First-principles data

formula, space group, case, functional, remark, result
S1 Sb2 Se1 Te1, -, 2D slab, PBE+D3(BJ), -, unit-cell parameter a 4.039 Å; average nearest-neighbor distance 2.854 Å; thickness d from the bottommost to the topmost atom 6.876 Å
Bi2 S3, -, "2D slab, bilayer, parallel stacking, S over S", PBE+D3(BJ), -, E_vac − E_VBM 6.26 eV
ordered Ti2Al0.5Ga0.5C, P-3m1, (2+2) SL, PET-OMAD-S (machine-learned potential), -, E_f -0.80 eV per atom
In1 S1, -, "2D slab, bilayer, parallel stacking, S over S", PBE+D3(BJ), -, bilayer E_bind per unit area 0.177 J/m²
Nb1 S2, -, "2D slab, bilayer, one layer rotated by 180°, S directly above Nb", PBE+D2, -, workfunction 5.33 eV
Pd1 Pt1 Se2 Te2, P2, (2+2) SL, PBE+D3(BJ), -, atomic volume 21.9 A^3/atom
ordered Hf0.5Ti0.5C, P-6m2, -, MACE-MPA-0 (machine-learned potential), doubtful: it relaxed to a cell whose proportions differ from the given one's by over 8%, Voigt–Reuss–Hill shear modulus 135.3 GPa; E_Hill 339.4 GPa; C11 430.1 GPa; C12 139.1 GPa; C13 128.9 GPa; C33 416.9 GPa
Se2 W1, -, "2D slab, bilayer, parallel stacking, Se over Se", HSE06@PBE, "doubtful: the step to a band edge, which was taken from another method's bands, may not hold here", E_vac − E_VBM 5.28 eV
ordered BaTe0.5Se0.5, P4/mmm, (3+3) SL, DFT (LDA), doubtful, CBM effective mass 0.36 m0
NaAgCl2, P4/nmm, 2 + 2 superlattice, PET-MAD-S 1.6+D3(BJ) (machine-learned potential), -, atomic volume 21.2 A^3/atom
S1 Se1 Zr1, -, "2D slab, parallel-stacked bilayer, S on top of Se", HSE06@PBE, doubtful, E_vac − E_VBM 6.25 eV
Cs2MgCdBr6, P-3m1, 1 + 1 superlattice, vdW-DF-cx, -, CBM effective mass 0.44 m0